Relaxed structures from a DFT study of perovskite BaTiO3 with 1 Cd for Ba in 8 formula units; stress-free

They can include metastable forms, forms that only their symmetry keeps from distorting, and reference structures, such as a clean host or a free molecule. Many lattices were held, and may come from another functional. Learned potentials proposed many of the starting structures, and made any amorphous part.

A crystal, started in the perovskite structure (Ba7CdTi8O24), relaxed in PBEsol with the lattice free:
{"group": "Amm2", "cell": {"a": 7.845, "b": 11.286, "c": 11.386}, "sites": [["Ba", "2a", 0, 0, 0.499], ["Ba", "2a", 0, 0, 0.9943], ["Ba", "2b", 0.5, 0, 0.997], ["Ba", "4d", 0, 0.2479, 0.7489], ["Ba", "4e", 0.5, 0.2481, 0.7474], ["Cd", "2b", 0.5, 0, 0.456], ["O", "2a", 0, 0, 0.2616], ["O", "2a", 0, 0, 0.7561], ["O", "2b", 0.5, 0, 0.2499], ["O", "2b", 0.5, 0, 0.7594], ["O", "4d", 0, 0.245, 0.5025], ["O", "4e", 0.5, 0.247, 0.0102], ["O", "8f", 0.2452, 0.1233, 0.1327], ["O", "8f", 0.249, 0.1238, 0.6325], ["O", "8f", 0.2506, 0.1302, 0.8827], ["O", "8f", 0.2653, 0.1219, 0.3851], ["Ti", "4c", 0.2482, 0, 0.2399], ["Ti", "4c", 0.2536, 0, 0.7376], ["Ti", "8f", 0.2532, 0.2475, 0.4928]]}

A crystal, started in the perovskite structure (Ba7CdTi8O24), relaxed in r2SCAN+rVV10 with the lattice free:
{"group": "Cm", "cell": {"a": 11.173, "b": 11.169, "c": 8.152, "beta": 90.24}, "sites": [["Ba", "2a", 0.0001, 0, 0.5107], ["Ba", "2a", 0.0006, 0.5, 0.5076], ["Ba", "2a", 0.5, 0.5, 0.001], ["Ba", "4b", 0.2499, 0.2502, 0.0035], ["Ba", "4b", 0.2506, 0.2501, 0.5063], ["Cd", "2a", 0.4948, 0, 0.0622], ["O", "2a", 0.2476, 0.5, 0.9906], ["O", "2a", 0.2507, 0, 0.4864], ["O", "2a", 0.252, 0.5, 0.4851], ["O", "2a", 0.2629, 0, 0.9916], ["O", "4b", 0.0011, 0.2575, 0.9912], ["O", "4b", 0.0027, 0.2493, 0.4857], ["O", "4b", 0.1244, 0.3781, 0.2403], ["O", "4b", 0.128, 0.1252, 0.2417], ["O", "4b", 0.1293, 0.3745, 0.7413], ["O", "4b", 0.1301, 0.1242, 0.7513], ["O", "4b", 0.3768, 0.3739, 0.2427], ["O", "4b", 0.3782, 0.1259, 0.74], ["O", "4b", 0.379, 0.3737, 0.7492], ["O", "4b", 0.3797, 0.1227, 0.243], ["Ti", "2a", 0.2434, 0.5, 0.7676], ["Ti", "2a", 0.2475, 0, 0.2625], ["Ti", "2a", 0.2482, 0.5, 0.2607], ["Ti", "2a", 0.2511, 0, 0.7674], ["Ti", "4b", 0.497, 0.245, 0.7676], ["Ti", "4b", 0.4985, 0.2509, 0.2617]]}

A crystal, started in the perovskite structure (Ba7CdTi8O24), relaxed in LDA with the lattice free:
{"group": "Amm2", "cell": {"a": 7.8, "b": 11.153, "c": 11.223}, "sites": [["Ba", "2a", 0, 0, 0.4999], ["Ba", "2a", 0, 0, 0.9955], ["Ba", "2b", 0.5, 0, 0.9979], ["Ba", "4d", 0, 0.2482, 0.7497], ["Ba", "4e", 0.5, 0.248, 0.7482], ["Cd", "2b", 0.5, 0, 0.4584], ["O", "2a", 0, 0, 0.2601], ["O", "2a", 0, 0, 0.7552], ["O", "2b", 0.5, 0, 0.25], ["O", "2b", 0.5, 0, 0.7582], ["O", "4d", 0, 0.2457, 0.5019], ["O", "4e", 0.5, 0.248, 0.0087], ["O", "8f", 0.2462, 0.1241, 0.1316], ["O", "8f", 0.2489, 0.1244, 0.6315], ["O", "8f", 0.2507, 0.129, 0.8815], ["O", "8f", 0.2644, 0.1214, 0.384], ["Ti", "4c", 0.2487, 0, 0.2421], ["Ti", "4c", 0.2534, 0, 0.74], ["Ti", "8f", 0.253, 0.2476, 0.4947]]}
